Computed values

W-substitutional Ag in freestanding ML 2H-WSe2 by hybrid DFT (HSE06) (remark: the spin is unsure; such sites, shapes and spins missed their lab check) → total spin magnetization for charge state +1 2 Bohr magnetons, total spin magnetization for charge state 0 5 Bohr magnetons, total spin magnetization for charge state -1 4 Bohr magnetons, total spin magnetization for charge state -2 3 Bohr magnetons
interstitial hydrogen close to the interface of nitridated SiO2 on the polar faces of 4H-SiC, 1.5 Å into the amorphous SiO2 from interface 1, the Si face, (0001), of 4H-SiC against nitrided SiO2, bonded to 1 C at charge +2, bonded to 1 C at charge -1 by hybrid DFT (HSE06) (remark: one site in one model) → net spin polarization N↑ − N↓ in charge state -1 0.00 Bohr magnetons, shortest bond distance from the H atom, to a neighbouring C, charge state -1 1.097 angstrom, q_IAO(H), charge state -1 0.21 e
Si_ad on free-standing ML 2H-MoTe2 by hybrid DFT (HSE06) (remark: the same atoms are lower as another defect; such sites, shapes and spins missed their lab check) → total spin magnetization for charge state +2 0.0 Bohr magnetons, shortest Si–Te bond length, charge state +2 2.61 angstrom, Si height above the top atomic layer in charge state +2 1.40 angstrom, Bader charge on Si (q = +2) 0.59 e, shortest Si–Te bond length, charge state +1 2.58 angstrom, Si height above the top atomic layer in charge state +1 1.41 angstrom
an O vacancy with 2 N in place of 2 O beside it near the interface of amorphous SiO2 on amorphous InGaZnO4 (model 2), 1.2 Å into the amorphous InGaZnO4 from interface 1 by hybrid DFT (HSE06) (remark: one site in one model) → net spin polarization N↑ − N↓ in charge state +3 1 Bohr magnetons, Hirshfeld spin moment of the N atom carrying the most spin, charge state +3 0.63 Bohr magnetons
interstitial lithium within the layer of free-standing single-layer 2H-MoSe2 by hybrid DFT (HSE06) (remark: the same atoms are lower as another defect; the spin is unsure; such sites, shapes and spins missed their lab check) → total spin magnetization for charge state 0 3 Bohr magnetons, total spin magnetization for charge state -1 2 Bohr magnetons
undercoordinated Si site (one dangling bond, three bonds to Si) occupied by N instead of Si near the interface between a film of Al2O3 and its Si(001) substrate, interface 1 (Al2O3 on the upper Si(001) face), 0.9 Å into the Si by hybrid DFT (HSE06) (remark: one site in one model) → net spin polarization N↑ − N↓ in charge state 0 0.00 Bohr magnetons, shortest bond distance from the N atom, to a neighbouring Si, charge state 0 1.826 angstrom, q_IAO(N), charge state 0 -0.97 e
substitutional point defect Pd_N in an unsupported h-BN monolayer by hybrid DFT (HSE06) (remark: such sites, shapes and spins missed their lab check) → total spin magnetization for charge state +1 0.0 Bohr magnetons, shortest Pd–B bond length, charge state +1 2.03 angstrom, Bader charge on Pd (q = +1) -0.48 e, total spin magnetization for charge state 0 1 Bohr magnetons, shortest Pd–B bond length, charge state 0 2.02 angstrom, Bader charge on Pd (q = 0) -0.81 e
a Si vacancy near the interface of SiO2 on Si(001) under 1.5% biaxial tension, 7.6 Å into the Si from interface 1, at a site bonded to 4 Si by hybrid DFT (HSE06) (remark: one site in one model) → net spin polarization N↑ − N↓ in charge state +2 0.00 Bohr magnetons, minimum Si–Si distance across the vacancy (q = +2) 3.24 angstrom
trivalent germanium center (three Ge-Ge back bonds) plus added chlorine near the (001) Ge/Al2O3 boundary, at a depth of 0.5 Å in Ge, measured from interface 2 between its lower (001) face and Al2O3 by hybrid DFT (HSE06) (remark: one site in one model) → net spin polarization N↑ − N↓ in charge state 0 0.00 Bohr magnetons, shortest bond distance from the Cl atom, to a neighbouring Ge, charge state 0 2.156 angstrom, q_IAO(Cl), charge state 0 -0.16 e
interstitial H near the interface of amorphous HfO2 on amorphous InGa3Zn2O8, 1.2 Å into the amorphous InGa3Zn2O8 from interface 2, bonded to 1 O at charge +1, bonded to 2 Zn at charge -1 by hybrid DFT (HSE06) (remark: one site in one model) → net spin polarization N↑ − N↓ in charge state -1 0.00 Bohr magnetons, shortest bond distance from the H atom, to a neighbouring Zn, charge state -1 1.607 angstrom, q_IAO(H), charge state -1 -0.56 e
Sn_Hf in free-standing monolayer 1T-HfS2 by hybrid DFT (HSE06) (remark: such sites, shapes and spins missed their lab check) → total spin magnetization for charge state +2 0.0 Bohr magnetons, shortest Sn–S bond length, charge state +2 2.48 angstrom, Bader charge on Sn (q = +2) 1.72 e, total spin magnetization for charge state 0 0.0 Bohr magnetons, shortest Sn–S bond length, charge state 0 2.56 angstrom, Bader charge on Sn (q = 0) 1.75 e
interstitial H near the interface of h-BN on monolayer MoS2, 3.6 Å into the h-BN from interface 2, bonded to 1 N at charge +1, bonded to 2 B at charge -1 by HSE06+D3(BJ) (remark: one site in one model) → net spin polarization N↑ − N↓ in charge state -1 0.00 Bohr magnetons, shortest bond distance from the H atom, to a neighbouring B, charge state -1 1.361 angstrom, q_IAO(H), charge state -1 -0.04 e
interstitial H near the interface of amorphous Al2O3 on amorphous InGaZnO4, 2.2 Å into the amorphous InGaZnO4 from interface 2, bonded to 1 O at charge +1, bonded to 1 In at charge -1 by hybrid DFT (HSE06) (remark: one site in one model) → net spin polarization N↑ − N↓ in charge state +1 0.00 Bohr magnetons, shortest bond distance from the H atom, to a neighbouring O, charge state +1 0.988 angstrom, q_IAO(H), charge state +1 0.38 e
near-interfacial V_O defect with one F atom added, a-Al2O3 on a-InGaZn4O7, d_int = 5.2 Å (in a-Al2O3, from interface #1) by hybrid DFT (HSE06) (remark: one site in one model) → net spin polarization N↑ − N↓ in charge state +1 0.00 Bohr magnetons, shortest bond distance from the F atom, to a neighbouring Al, charge state +1 1.798 angstrom, q_IAO(F), charge state +1 -0.48 e
atomic argon (one atom) on a freestanding monolayer h-BN nanosheet with a single N-site vacancy, TS for traversing the defect, its two faces distinct once relaxed, one named upper by convention by rev-vdW-DF2 on r2SCAN+rVV10 geometries → total magnetization 1 Bohr magnetons, size of the largest atomic moment that opposes the main one (in its PAW sphere) 0.32 μB, size of the largest atomic moment (in its PAW sphere) 0.35 μB
an O vacancy near the interface of Hf0.5Zr0.5O2/SiO2 on Si(001), 4.7 Å into the amorphous Hf0.5Zr0.5O2 from interface 3, the second interface of SiO2 with Hf0.5Zr0.5O2, at a site bonded to 2 Hf + 1 Zr by hybrid DFT (HSE06) (remark: one site in one model) → net spin polarization N↑ − N↓ in charge state +2 0.00 Bohr magnetons, shortest interatomic distance across the vacant site, Zr-Hf, for charge state q = +2 4.04 angstrom